HSE06//r2SCAN+rVV10 gives the TiO<sub>2</sub>-terminated (001) surface of tetragonal SrTiO<sub>3</sub>, bare before adsorbing 14.9 HF per nm² (in-plane supercell area: 1.21 nm2) (remark: a rebuilt layer, which a real surface needn't reach) a shift of the vacuum level from the unmodified surface (against the potential deep in the slab) of 0.33 eV.
HSE06//r2SCAN+rVV10 gives initially unpassivated 4H-SiC(11-20) with 1.9 nm⁻² adsorbed H (in-plane supercell area: 1.07 nm2) (remark: r2SCAN+rVV10 missed its lab check on level shifts) a shift of the vacuum level from the unmodified surface (against the potential deep in the slab) of -0.16 eV.
HSE06//r2SCAN+rVV10 predicts that fluorinated anatase TiO<sub>2</sub>(101) with 5.2 terminal and 5.2 bridge-bonded F/nm², after 2:1 F-for-O substitution at 2.6 O/nm² (in-plane supercell area: 1.16 nm2) (remark: a rebuilt layer, which a real surface needn't reach) has a shift of the vacuum level from the unmodified surface (against the potential deep in the slab) of -0.08 eV.
HSE06//r2SCAN+rVV10 gives initially bare GaN(10-10), after replacing 2 N by 3 O at 3.0 places per nm² (in-plane supercell area: 0.99 nm2) a shift of the vacuum level from the unmodified surface (against the potential deep in the slab) of 1.57 eV.
HSE06//r2SCAN+rVV10 gives initially bare α-MoO3(010), after replacing 3.1 O per nm² by S (in-plane supercell area: 1.29 nm2) (remark: the slab may be too thin) a shift of the vacuum level from the unmodified surface (against the potential deep in the slab) of -0.70 eV.
r2SCAN+rVV10 gives diamond(111), with one H on each top C atom, after adsorbing 9.1 O per nm² (in-plane supercell area: 0.88 nm2) (remark: this method missed its lab check on level shifts) a shift of the vacuum level from the unmodified surface (against the potential deep in the slab) of 1.20 eV.
HSE06//r2SCAN+rVV10 predicts that Ge(110), with one H on each top Ge atom, after adsorbing 4.4 O per nm² (1.36 nm² cell) (remark: r2SCAN+rVV10 missed its lab check on level shifts) has a shift of the vacuum level from the unmodified surface (against the potential deep in the slab) of 0.85 eV.
rev-vdW-DF2//r2SCAN+rVV10 gives initially bare Si(111), with adatoms and rest atoms (2×2), after adsorbing 3.9 I per nm² (1.53 nm² cell) (remark: a rebuilt layer, which a real surface needn't reach; r2SCAN+rVV10 missed its lab check on level shifts) a shift of the vacuum level from the unmodified surface (against the potential deep in the slab) of 0.26 eV.
HSE06//r2SCAN+rVV10 gives a rearranged form of amorphous Al2O3 with F, after adsorbing 5.4 HF per nm² (1.11 nm² cell) (remark: a rebuilt layer, which a real surface needn't reach; one patch of a glass that a learned potential made) a shift of the vacuum level from the unmodified surface (against the potential deep in the slab) of -1.05 eV.
r2SCAN+rVV10 predicts that a rearranged form of bare β-Si3N4(0001), after adsorbing 4.0 Cl per nm² (1.50 nm² cell) (remark: a rebuilt layer, which a real surface needn't reach) has a shift of the vacuum level from the unmodified surface (against the potential deep in the slab) of 0.16 eV.
RPBE//r2SCAN+rVV10 gives NH<sub>2</sub>-functionalized reconstructed α-cristobalite SiO<sub>2</sub>(101) after replacing 3.7 NH<sub>2</sub> per square nanometre with F (in-plane supercell area: 1.63 nm2) (remark: the surface is metastable, as it has a lower form) a shift of the vacuum level from the unmodified surface (against the potential deep in the slab) of 1.82 eV.
RPBE//r2SCAN+rVV10 predicts that Br adsorbed on clean GaAs(110), coverage 3.0 nm⁻² (in-plane supercell area: 1.35 nm2) (remark: a rebuilt layer, which a real surface needn't reach; r2SCAN+rVV10 missed its lab check on level shifts) has a shift of the vacuum level from the unmodified surface (against the potential deep in the slab) of 0.76 eV.
RPBE//r2SCAN+rVV10 predicts that initially bare hexagonal La<sub>2</sub>O<sub>3</sub>(0001) after adsorption of 1.7 HF per nm² (in-plane supercell area: 1.20 nm2) (remark: a rebuilt layer, which a real surface needn't reach) has a shift of the vacuum level from the unmodified surface (against the potential deep in the slab) of -0.07 eV.
r2SCAN+rVV10 gives initially clean amorphous InGaZnO<sub>4</sub> with 7.7 O atoms per nm² replaced by S (in-plane supercell area: 1.16 nm2) (remark: a rebuilt layer, which a real surface needn't reach; one patch of a glass that a learned potential made; the slab may be too thin) a shift of the vacuum level from the unmodified surface (against the potential deep in the slab) of 0.55 eV.
RPBE//r2SCAN+rVV10 predicts that m-HfO<sub>2</sub>(-111), initially bare, θ(HCl) = 5.3 nm⁻² (in-plane supercell area: 1.31 nm2) (remark: a rebuilt layer, which a real surface needn't reach) has a shift of the vacuum level from the unmodified surface (against the potential deep in the slab) of 0.86 eV.
RPBE//r2SCAN+rVV10 predicts that clean Si<sub>0.5</sub>Ge<sub>0.5</sub>(100)-p(2×2) with asymmetric dimers after uptake of 8.2 Cl/nm² (in-plane supercell area: 1.23 nm2) (remark: a rebuilt layer, which a real surface needn't reach; one random arrangement of the alloy; r2SCAN+rVV10 missed its lab check on level shifts) has a shift of the vacuum level from the unmodified surface (against the potential deep in the slab) of 0.51 eV.
HSE06//r2SCAN+rVV10 predicts that a rearranged form of bare β-Ga2O3(010), after replacing 7.3 O per nm² by 2 F each (1.37 nm² cell) (remark: a rebuilt layer, which a real surface needn't reach) has a shift of the vacuum level from the unmodified surface (against the potential deep in the slab) of 0.79 eV.